At the LAK on r2SCAN geometries level, an H atom (neighbours Ga at 1.57 Å (which has 3 O); nearest O at 2.61 and 2.74 Å) at an O vacancy holding one H (charge 0; as H on metal; the missing O was bonded to 3 In and 1 Ga; nearest metals Ga at 2.1 Å, In at 2.5 Å, In at 2.7 Å, In at 3.2 Å and In at 3.2 Å) in amorphous In-Ga oxide (In:Ga = 1:1) (remark: not checked against measurements; a learned potential made the glass; this form is never the stable one in HSE06) shows an isotropic ¹H hyperfine coupling of 26.5 MHz, a principal ¹H hyperfine value (smallest in size) of 23.0 MHz, a principal ¹H hyperfine value (middle in size) of 23.1 MHz and a principal ¹H hyperfine value (largest in size) of 33.4 MHz. According to LAK on r2SCAN geometries, an H atom (neighbours Ga at 1.72 Å (which has 4 O), In at 1.84 Å (4 O); nearest O at 2.38 and 2.42 Å) at an O vacancy with one H 3.9 Å away (charge 0; as H on metal; the missing O was bonded to 1 In and 2 Ga; the metals nearest to the vacant site are Ga at 1.8 Å, In at 1.8 Å, Ga at 2.3 Å, In at 3.3 Å and Ga at 3.5 Å) in a-In-Ga-O (cation ratio In:Ga = 1:5) (remark: not checked against measurements; a learned potential made the glass; this form is never the stable one in HSE06) has an isotropic ¹H hyperfine coupling of 2.6 MHz, a principal ¹H hyperfine value (smallest in size) of 1.7 MHz, a principal ¹H hyperfine value (middle in size) of 2.0 MHz and a principal ¹H hyperfine value (largest in size) of 4.1 MHz.